Calculated properties

Task: estimate the CCSD(T)//ωB97X-D3(BJ) result for gaseous TaMeCl (name: chloro(methyl)tantalum) (remark: not checked against measurements; a ground state's spin is unsure).
Answer: vertical IE 7.39 eV, adiabatic ionisation potential (AIP) 7.06 eV, vertical EA 1.19 eV, AEA 1.32 eV and anion vertical detachment energy 1.44 eV

Task: estimate the CCSD(T)//ωB97X-D3(BJ) result for gaseous TiH2Cl (name: chlorodihydridotitanium) (remark: not checked against measurements).
Answer: vertical IE 8.95 eV, ionization energy (adiabatic, cation rearranged) 7.60 eV, vertical EA 1.19 eV, AEA 1.46 eV and anion vertical detachment energy 1.77 eV

Task: estimate the ωB97M-V//ωB97X-D3(BJ) result for gaseous IrCp(cod) (name: (1,5-cyclooctadiene)(cyclopentadienyl)iridium) (remark: not checked against measurements).
Answer: vertical IE 7.21 eV and adiabatic ionisation potential (AIP) 6.68 eV

Task: estimate the PBE0-D3(BJ)//ωB97X-D3(BJ) result for gaseous GeH3I (name: iodogermane).
Answer: vertical IE 9.49 eV

Task: estimate the r2SCAN-D4//ωB97X-D3(BJ) result for gaseous OsF5 (name: osmium pentafluoride) (remark: not checked against measurements).
Answer: vertical IE 11.19 eV, adiabatic ionisation potential (AIP) 10.73 eV, vertical EA 3.12 eV, AEA 3.73 eV and anion vertical detachment energy 4.47 eV

Task: estimate the r2SCAN-D4//ωB97X-D3(BJ) result for gaseous MoCl2Br (name: bromodichloromolybdenum) (remark: not checked against measurements).
Answer: vertical IE 8.77 eV, adiabatic ionisation potential (AIP) 8.65 eV, vertical EA 1.74 eV, AEA 2.39 eV and anion vertical detachment energy 2.96 eV

Task: estimate the B2GP-PLYP-D3(BJ)//ωB97X-D3(BJ) result for gaseous TeO2(OH)2 (name: dihydroxodioxotellurium) (remark: not checked against measurements).
Answer: vertical IE 11.82 eV, adiabatic ionisation potential (AIP) 11.04 eV, vertical EA 1.13 eV, AEA 2.31 eV and anion vertical detachment energy 3.66 eV

Task: estimate the B2GP-PLYP-D3(BJ)//ωB97X-D3(BJ) result for gaseous SiMe(OSiH3) (name: methyl(siloxo)silicon) (remark: not checked against measurements).
Answer: vertical IE 8.34 eV, adiabatic ionisation potential (AIP) 7.79 eV, vertical EA 0.10 eV, AEA 0.33 eV and anion vertical detachment energy 0.59 eV

Q: What does PBE0-D3(BJ)//ωB97X-D3(BJ) give for gaseous CoCl2 (name: cobalt dichloride) (remark: not checked against measurements)?
A: The vertical IE is 10.46 eV, the adiabatic ionisation potential (AIP) is 10.39 eV, the vertical EA is 2.38 eV, the AEA is 2.42 eV and the anion vertical detachment energy is 2.62 eV.

Q: What does r2SCAN-D4//ωB97X-D3(BJ) give for gaseous SiFBrI2 (name: bromofluorodiiodosilane) (remark: this method's mean absolute error is over its lab check's limit)?
A: The vertical IE is 9.36 eV.

Task: estimate the B2GP-PLYP-D3(BJ)//ωB97X-D3(BJ) result for gaseous BBr3 (name: boron tribromide).
Answer: vertical IE 10.41 eV and adiabatic ionisation potential (AIP) 10.33 eV

Q: What does CCSD(T)//ωB97X-D3(BJ) give for gaseous Sn(O)Me (name: methyloxotin) (remark: not checked against measurements)?
A: The vertical IE is 8.96 eV, the ionization energy (adiabatic, cation rearranged) is 5.35 eV, the vertical EA is 2.32 eV, the AEA is 2.40 eV and the anion vertical detachment energy is 2.38 eV.

Q: What does PBE0-D3(BJ)//ωB97X-D3(BJ) give for gaseous Rh(OAc) (name: (acetato)rhodium) (remark: not checked against measurements)?
A: The vertical IE is 8.36 eV, the adiabatic ionisation potential (AIP) is 7.83 eV and the vertical EA is 0.88 eV.

Task: estimate the ωB97M-V//ωB97X-D3(BJ) result for gaseous Mg(iPr)Cl (name: chloro(isopropyl)magnesium) (remark: not checked against measurements).
Answer: vertical IE 8.78 eV, adiabatic ionisation potential (AIP) 8.04 eV, AEA 0.50 eV and anion vertical detachment energy 1.06 eV

Q: What does ωB97M-V//ωB97X-D3(BJ) give for gaseous Zn(OH)(Me-amd) (name: (N,N'-dimethylacetamidinato)(hydroxo)zinc) (remark: not checked against measurements)?
A: The vertical IE is 7.84 eV and the adiabatic ionisation potential (AIP) is 7.63 eV.

Q: What does CCSD(T)//ωB97X-D3(BJ) give for gaseous Ru(allyl)(CO) (name: (allyl)(carbonyl)ruthenium) (remark: not checked against measurements)?
A: The vertical IE is 7.64 eV, the adiabatic ionisation potential (AIP) is 6.92 eV and the vertical EA is 0.93 eV.

Task: estimate the PBE0-D3(BJ)//ωB97X-D3(BJ) result for gaseous AlOF (name: fluorooxoaluminium) (remark: not checked against measurements).
Answer: vertical IE 10.41 eV, adiabatic ionisation potential (AIP) 10.16 eV, vertical EA 1.20 eV, AEA 1.71 eV and anion vertical detachment energy 2.40 eV

Q: What does r2SCAN-D4//ωB97X-D3(BJ) give for gaseous Ru(dmpd) (name: (2,4-dimethylpentadienyl)ruthenium) (remark: not checked against measurements)?
A: The vertical IE is 5.70 eV, the adiabatic ionisation potential (AIP) is 5.54 eV, the vertical EA is 0.57 eV, the AEA is 0.71 eV and the anion vertical detachment energy is 0.78 eV.

Q: What does CCSD(T)//ωB97X-D3(BJ) give for gaseous SiClBr3 (name: tribromochlorosilane)?
A: The vertical IE is 10.87 eV and the adiabatic ionisation potential (AIP) is 10.47 eV.

Q: What does ωB97M-V//ωB97X-D3(BJ) give for gaseous RhCl2(NH2) (name: amidodichlororhodium) (remark: not checked against measurements; a ground state's spin is unsure)?
A: The vertical IE is 9.35 eV, the adiabatic ionisation potential (AIP) is 9.27 eV, the vertical EA is 2.19 eV and the AEA is 3.28 eV.

Q: What does B2GP-PLYP-D3(BJ)//ωB97X-D3(BJ) give for gaseous GaMe(NH2) (name: amido(methyl)gallium) (remark: not checked against measurements)?
A: The vertical IE is 7.45 eV, the adiabatic ionisation potential (AIP) is 6.24 eV, the vertical EA is 0.70 eV, the AEA is 1.12 eV and the anion vertical detachment energy is 1.41 eV.

Q: What does r2SCAN-D4//ωB97X-D3(BJ) give for gaseous SiH3(vinyl) (name: vinylsilane) (remark: not checked against measurements)?
A: The vertical IE is 10.06 eV and the adiabatic ionisation potential (AIP) is 9.54 eV.

Q: What does ωB97M-V//ωB97X-D3(BJ) give for gaseous GeHI2 (name: diiodogermyl radical) (remark: not checked against measurements)?
A: The vertical IE is 8.39 eV, the adiabatic ionisation potential (AIP) is 7.63 eV and the AEA is 3.27 eV.

Task: estimate the B2GP-PLYP-D3(BJ)//ωB97X-D3(BJ) result for gaseous HfCp(OMe)2 (name: (cyclopentadienyl)dimethoxohafnium) (remark: not checked against measurements).
Answer: vertical IE 5.68 eV and adiabatic ionisation potential (AIP) 5.57 eV

Task: estimate the PBE0-D3(BJ)//ωB97X-D3(BJ) result for gaseous LaMe2 (name: dimethyllanthanum) (remark: not checked against measurements).
Answer: vertical IE 5.35 eV, adiabatic ionisation potential (AIP) 5.21 eV, vertical EA 0.68 eV, AEA 0.71 eV and anion vertical detachment energy 0.72 eV

Q: What does ωB97M-V//ωB97X-D3(BJ) give for gaseous Ni(EtCp)H (name: (ethylcyclopentadienyl)hydridonickel) (remark: not checked against measurements; spin-contaminated)?
A: The vertical IE is 8.06 eV.

Task: estimate the ωB97M-V//ωB97X-D3(BJ) result for gaseous WBr2 (name: tungsten dibromide) (remark: not checked against measurements).
Answer: vertical IE 8.17 eV, adiabatic ionisation potential (AIP) 7.94 eV and vertical EA 1.97 eV

Task: estimate the PBE0-D3(BJ)//ωB97X-D3(BJ) result for gaseous AlCl2(OiPr) (name: dichloro(isopropoxo)aluminium) (remark: not checked against measurements).
Answer: vertical IE 10.33 eV, adiabatic ionisation potential (AIP) 9.63 eV, AEA 1.03 eV and anion vertical detachment energy 2.42 eV

Q: What does ωB97M-V//ωB97X-D3(BJ) give for gaseous MoCl4(OMe) (name: tetrachloro(methoxo)molybdenum) (remark: not checked against measurements; far from the other functionals)?
A: The vertical IE is 9.19 eV and the adiabatic ionisation potential (AIP) is 8.83 eV.

Task: estimate the ωB97M-V//ωB97X-D3(BJ) result for gaseous TaPhF4 (name: tetrafluoro(phenyl)tantalum) (remark: not checked against measurements).
Answer: vertical IE 9.68 eV, adiabatic ionisation potential (AIP) 9.25 eV, vertical EA 0.76 eV, AEA 1.23 eV and anion vertical detachment energy 1.65 eV

Task: estimate the ωB97M-V//ωB97X-D3(BJ) result for gaseous MoMeF3 (name: trifluoro(methyl)molybdenum) (remark: not checked against measurements).
Answer: vertical IE 9.21 eV, adiabatic ionisation potential (AIP) 8.81 eV, vertical EA 0.35 eV, AEA 1.35 eV and anion vertical detachment energy 2.39 eV

Q: What does ωB97M-V//ωB97X-D3(BJ) give for gaseous GaMe3(CO) (name: carbonyltrimethylgallium) (remark: not checked against measurements)?
A: The vertical IE is 9.36 eV, the adiabatic ionisation potential (AIP) is 8.36 eV, the AEA is 0.34 eV and the anion vertical detachment energy is 1.38 eV.